Simulation summary

When an O atom (neighbours Zn at 1.95 Å (which has 4 O), In at 2.12 Å (4 O), In at 2.15 Å (4 O), Zn at 2.26 Å (4 O); 2.56 Å from the defect) at an O vacancy (charge 0; the missing O was bonded to 1 In, 1 Ga and 2 Zn; nearest metals Ga at 1.6 Å, Zn at 1.7 Å, In at 2.1 Å, Zn at 2.6 Å and Ga at 3.3 Å) in amorphous InGaZnO_x (In/Ga/Zn molar ratio 1/1/4) (1 eV broadening, energy scale calibrated to ZnO's measured peak) is calculated with LAK with a full core hole on r2SCAN geometries (remark: such values missed their lab check; a learned potential made the glass), the onset of the O K-edge absorption (where the cross-section reaches 0.25 Mb) is 531.38 eV, the centroid of the O K-edge absorption (over 528 to 548 eV) is 538.20 eV, the peak energy of the O K-edge absorption (1st of 3 peaks) is 532.8 eV, the peak energy of the O K-edge absorption (2nd of 3 peaks) is 535.5 eV and the peak energy of the O K-edge absorption (3rd of 3 peaks) is 545.9 eV.

We ran r2SCAN with half a core hole on an O atom (neighbours Ga at 1.81 Å (which has 4 O), In at 2.14 Å (6 O), In at 2.21 Å (5 O); 3.12 Å from the defect) at an O vacancy (charge 0; the missing O was bonded to 1 In, 1 Ga and 2 Zn; nearest metals Ga at 1.7 Å, Zn at 2.0 Å, In at 2.4 Å, Zn at 2.5 Å and Ga at 3.2 Å) in amorphous InGaZnO_x (In/Ga/Zn molar ratio 3/2/1) (1 eV broadening, energy scale calibrated to ZnO's measured peak) (remark: such values missed their lab check; a learned potential made the glass) and found that its onset of the O K-edge absorption (where the cross-section reaches 0.25 Mb) is 531.76 eV, its centroid of the O K-edge absorption (over 528 to 548 eV) is 538.47 eV, its peak energy of the O K-edge absorption (1st of 3 peaks) is 534.5 eV, its peak energy of the O K-edge absorption (2nd of 3 peaks) is 537.6 eV and its peak energy of the O K-edge absorption (3rd of 3 peaks) is 543.0 eV.

When an O atom (neighbours Ga at 1.82 Å (which has 4 O), Ga at 1.83 Å (4 O), Zn at 2.11 Å (5 O); 2.65 Å from the defect) at an O vacancy (charge +2; the missing O was bonded to 3 Ga; nearest metals Ga at 2.3 Å, Ga at 2.3 Å, Ga at 2.6 Å, Ga at 2.8 Å and Ga at 3.5 Å) in a-GaZnO (Ga:Zn = 5:1) (1 eV broadening, energy scale calibrated to ZnO's measured peak) is calculated with LAK with a full core hole on r2SCAN geometries (remark: such values missed their lab check; a learned potential made the glass), the onset of the O K-edge absorption (where the cross-section reaches 0.25 Mb) is 532.13 eV, the centroid of the O K-edge absorption (over 528 to 548 eV) is 538.59 eV, the peak energy of the O K-edge absorption (1st of 2 peaks) is 533.9 eV and the peak energy of the O K-edge absorption (2nd of 2 peaks) is 541.6 eV.

When an O atom (neighbours Zn at 1.96 Å (which has 4 O), Zn at 2.00 Å (5 O), In at 2.10 Å (5 O), In at 2.47 Å (6 O)) in a-InZnO (In:Zn = 1:3) (defect-free, quenched sample 7, 1 eV broadening, energy scale calibrated to ZnO's measured peak) is calculated with r2SCAN with a full core hole (remark: such values missed their lab check; a learned potential made the glass), the onset of the O K-edge absorption (where the cross-section reaches 0.25 Mb) is 531.81 eV, the centroid of the O K-edge absorption (over 528 to 548 eV) is 538.27 eV, the peak energy of the O K-edge absorption (1st of 2 peaks) is 534.0 eV and the peak energy of the O K-edge absorption (2nd of 2 peaks) is 543.8 eV.

When an O atom (neighbours Ga at 1.89 Å (which has 4 O), In at 2.20 Å (5 O), In at 2.23 Å (6 O), In at 2.35 Å (5 O)) in amorphous InGaZnO_x (In/Ga/Zn molar ratio 2/1/2) (defect-free, quenched sample 5, 1 eV broadening, energy scale calibrated to ZnO's measured peak) is calculated with r2SCAN with a full core hole (remark: such values missed their lab check; a learned potential made the glass), the onset of the O K-edge absorption (where the cross-section reaches 0.25 Mb) is 531.51 eV, the centroid of the O K-edge absorption (over 528 to 548 eV) is 538.82 eV, the peak energy of the O K-edge absorption (1st of 3 peaks) is 533.3 eV, the peak energy of the O K-edge absorption (2nd of 3 peaks) is 539.8 eV and the peak energy of the O K-edge absorption (3rd of 3 peaks) is 544.6 eV.

When an O atom (neighbours Ga at 1.89 Å (which has 4 O), Ga at 1.91 Å (4 O), Ga at 2.01 Å (5 O); 1.68 Å from the defect) at an O vacancy (charge +2; the missing O was bonded to 3 Ga; nearest metals Ga at 1.6 Å, Ga at 2.0 Å, Ga at 2.1 Å, Ga at 3.6 Å and Ga at 3.6 Å) in non-crystalline Ga2O3 (1 eV broadening, energy scale calibrated to ZnO's measured peak) is calculated with r2SCAN with a full core hole (remark: such values missed their lab check; a learned potential made the glass; includes a lasting rearrangement of the glass), the onset of the O K-edge absorption (where the cross-section reaches 0.25 Mb) is 532.52 eV, the centroid of the O K-edge absorption (over 528 to 548 eV) is 538.40 eV, the peak energy of the O K-edge absorption (1st of 2 peaks) is 534.1 eV and the peak energy of the O K-edge absorption (2nd of 2 peaks) is 540.9 eV.

When an O atom (neighbours Ga at 1.91 Å (which has 5 O), Zn at 2.05 Å (5 O), In at 2.31 Å (6 O), In at 2.57 Å (6 O)) in amorphous InGaZnO_x (In/Ga/Zn molar ratio 10/1/1) (defect-free, quenched sample 7, rearranged to a lower form, 1 eV broadening, energy scale calibrated to ZnO's measured peak) is calculated with LAK with a full core hole on r2SCAN geometries (remark: such values missed their lab check; a learned potential made the glass), the onset of the O K-edge absorption (where the cross-section reaches 0.25 Mb) is 531.64 eV, the centroid of the O K-edge absorption (over 528 to 548 eV) is 538.28 eV, the peak energy of the O K-edge absorption (1st of 4 peaks) is 533.4 eV, the peak energy of the O K-edge absorption (2nd of 4 peaks) is 537.8 eV, the peak energy of the O K-edge absorption (3rd of 4 peaks) is 541.2 eV and the peak energy of the O K-edge absorption (4th of 4 peaks) is 546.4 eV.

We ran r2SCAN with a full core hole on an O atom (neighbours Ga at 2.10 Å (which has 5 O), In at 2.20 Å (5 O), In at 2.21 Å (5 O), In at 2.21 Å (6 O)) in a-InGaO (In:Ga = 3:1) (defect-free, quenched sample 8, 1 eV broadening, energy scale calibrated to ZnO's measured peak) (remark: such values missed their lab check; a learned potential made the glass) and found that its onset of the O K-edge absorption (where the cross-section reaches 0.25 Mb) is 532.04 eV, its centroid of the O K-edge absorption (over 528 to 548 eV) is 538.26 eV, its peak energy of the O K-edge absorption (1st of 3 peaks) is 533.8 eV, its peak energy of the O K-edge absorption (2nd of 3 peaks) is 536.4 eV and its peak energy of the O K-edge absorption (3rd of 3 peaks) is 539.4 eV.

We ran r2SCAN with a full core hole on the O atom (of those within 4 Å) whose 1s level changes most at an O vacancy (charge +2) in a-InGaO (In:Ga = 1:2) (remark: such values missed their lab check; a learned potential made the glass; some sites include a lasting rearrangement of the glass) and found that its onset of the O K-edge absorption (where the cross-section reaches 0.25 Mb, with 1 eV broadening, calibrated to ZnO's measured peak, mean over the 6 sites where it's bonded to 2 In and 2 Ga) is 532.30 eV, its onset of the O K-edge absorption (where the cross-section reaches 0.25 Mb, with 1 eV broadening, calibrated to ZnO's measured peak, mean over the 16 sites where it's bonded to 1 In and 2 Ga) is 532.28 eV, its centroid of the O K-edge absorption (over 528 to 548 eV, with 1 eV broadening, calibrated to ZnO's measured peak, mean over 37 sites) is 538.63 eV, its centroid of the O K-edge absorption (over 528 to 548 eV, with 1 eV broadening, calibrated to ZnO's measured peak, lowest of 37 sites) is 538.05 eV, its centroid of the O K-edge absorption (over 528 to 548 eV, with 1 eV broadening, calibrated to ZnO's measured peak, highest of 37 sites) is 539.17 eV and its scatter (1σ) of the centroid of the O K-edge absorption (over 37 sites) is 0.28 eV.

We ran r2SCAN with a full core hole on an O atom (neighbours Ga at 1.82 Å (which has 4 O), Ga at 1.87 Å (5 O), Ga at 2.03 Å (5 O); 2.81 Å from the defect) at an O vacancy (charge 0; the missing O was bonded to 1 In and 2 Ga; nearest metals Ga at 1.8 Å, In at 1.8 Å, Ga at 2.6 Å, Ga at 3.3 Å and Ga at 3.3 Å) in amorphous InGaZnO_x (In/Ga/Zn molar ratio 1/4/1) (1 eV broadening, energy scale calibrated to ZnO's measured peak) (remark: such values missed their lab check; a learned potential made the glass) and found that its onset of the O K-edge absorption (where the cross-section reaches 0.25 Mb) is 532.52 eV, its centroid of the O K-edge absorption (over 528 to 548 eV) is 538.82 eV, its peak energy of the O K-edge absorption (1st of 3 peaks) is 535.4 eV, its peak energy of the O K-edge absorption (2nd of 3 peaks) is 538.2 eV and its peak energy of the O K-edge absorption (3rd of 3 peaks) is 540.5 eV.

When a hydroxyl's O at interstitial H (charge +1) in a-InZnO (In:Zn = 5:1) is calculated with r2SCAN with half a core hole (remark: such values missed their lab check; a learned potential made the glass; some sites include a lasting rearrangement of the glass), the onset of the O K-edge absorption (where the cross-section reaches 0.25 Mb, with 1 eV broadening, calibrated to ZnO's measured peak, mean over 28 sites) is 533.17 eV, the onset of the O K-edge absorption (where the cross-section reaches 0.25 Mb, with 1 eV broadening, calibrated to ZnO's measured peak, lowest of 28 sites) is 532.57 eV, the onset of the O K-edge absorption (where the cross-section reaches 0.25 Mb, with 1 eV broadening, calibrated to ZnO's measured peak, highest of 28 sites) is 533.87 eV, the scatter (1σ) of the onset of the O K-edge absorption (over 28 sites) is 0.34 eV, the onset of the O K-edge absorption (where the cross-section reaches 0.25 Mb, with 1 eV broadening, calibrated to ZnO's measured peak, mean over the 6 sites where it's bonded to 2 In and 1 Zn) is 533.38 eV and the onset of the O K-edge absorption (where the cross-section reaches 0.25 Mb, with 1 eV broadening, calibrated to ZnO's measured peak, mean over the 17 sites where it's bonded to 3 In) is 533.11 eV.

We ran LAK with a full core hole on r2SCAN geometries on an O atom (neighbours Zn at 1.99 Å (which has 4 O), Zn at 2.01 Å (4 O), Zn at 2.01 Å (4 O), In at 2.08 Å (4 O); 2.63 Å from the defect) at an O vacancy (charge 0; the missing O was bonded to 2 In and 1 Zn; nearest metals In at 1.6 Å, Zn at 1.6 Å, In at 2.1 Å, Zn at 2.9 Å and Zn at 3.2 Å) in amorphous In-Zn oxide (In:Zn = 1:2) (1 eV broadening, energy scale calibrated to ZnO's measured peak) (remark: such values missed their lab check; a learned potential made the glass) and found that its onset of the O K-edge absorption (where the cross-section reaches 0.25 Mb) is 531.15 eV, its centroid of the O K-edge absorption (over 528 to 548 eV) is 538.41 eV, its peak energy of the O K-edge absorption (1st of 2 peaks) is 535.7 eV and its peak energy of the O K-edge absorption (2nd of 2 peaks) is 537.2 eV.

When an O atom (neighbours Ga at 1.93 Å (which has 5 O), Zn at 2.00 Å (5 O), Zn at 2.01 Å (4 O), Zn at 2.06 Å (4 O)) in a-GaZnO (Ga:Zn = 1:1) (defect-free, quenched sample 2, 1 eV broadening, energy scale calibrated to ZnO's measured peak) is calculated with LAK with a full core hole on r2SCAN geometries (remark: such values missed their lab check; a learned potential made the glass), the onset of the O K-edge absorption (where the cross-section reaches 0.25 Mb) is 532.32 eV, the centroid of the O K-edge absorption (over 528 to 548 eV) is 538.86 eV, the peak energy of the O K-edge absorption (1st of 3 peaks) is 534.5 eV, the peak energy of the O K-edge absorption (2nd of 3 peaks) is 536.9 eV and the peak energy of the O K-edge absorption (3rd of 3 peaks) is 543.7 eV.

When an O atom (neighbours Ga at 1.96 Å (which has 5 O), In at 2.05 Å (5 O), In at 2.09 Å (6 O)) in amorphous In-Ga-Zn oxide (In:Ga:Zn = 2:3:1) (defect-free, quenched sample 2, 1 eV broadening, energy scale calibrated to ZnO's measured peak) is calculated with r2SCAN with a full core hole (remark: such values missed their lab check; a learned potential made the glass), the onset of the O K-edge absorption (where the cross-section reaches 0.25 Mb) is 531.38 eV, the centroid of the O K-edge absorption (over 528 to 548 eV) is 538.61 eV, the peak energy of the O K-edge absorption (1st of 4 peaks) is 532.6 eV, the peak energy of the O K-edge absorption (2nd of 4 peaks) is 537.2 eV, the peak energy of the O K-edge absorption (3rd of 4 peaks) is 539.8 eV and the peak energy of the O K-edge absorption (4th of 4 peaks) is 546.1 eV.

When an O atom (of a hydroxyl; neighbours Ga at 1.92 Å (which has 4 O), Ga at 2.17 Å (5 O), In at 2.37 Å (6 O); H at 0.994 Å; 0.99 Å from the defect) at interstitial H (charge +1; as a hydroxyl; nearest metals Ga at 2.2 Å, Ga at 2.5 Å, In at 2.7 Å, In at 2.8 Å and Ga at 2.8 Å) in a-InGaO (In:Ga = 2:1) (1 eV broadening, energy scale calibrated to ZnO's measured peak) is calculated with r2SCAN with half a core hole (remark: such values missed their lab check; a learned potential made the glass), the onset of the O K-edge absorption (where the cross-section reaches 0.25 Mb) is 534.08 eV, the centroid of the O K-edge absorption (over 528 to 548 eV) is 540.25 eV and the peak energy of the O K-edge absorption (the only peak) is 539.9 eV.

We ran LAK with a full core hole on r2SCAN geometries on an O atom (neighbours Ga at 1.87 Å (which has 4 O), Zn at 1.96 Å (4 O), Zn at 1.99 Å (4 O), Ga at 2.21 Å (5 O)) in a-GaZnO (Ga:Zn = 1:5) (defect-free, quenched sample 6, 1 eV broadening, energy scale calibrated to ZnO's measured peak) (remark: such values missed their lab check; a learned potential made the glass) and found that its onset of the O K-edge absorption (where the cross-section reaches 0.25 Mb) is 532.33 eV, its centroid of the O K-edge absorption (over 528 to 548 eV) is 538.55 eV, its peak energy of the O K-edge absorption (1st of 3 peaks) is 535.6 eV, its peak energy of the O K-edge absorption (2nd of 3 peaks) is 540.8 eV and its peak energy of the O K-edge absorption (3rd of 3 peaks) is 546.4 eV.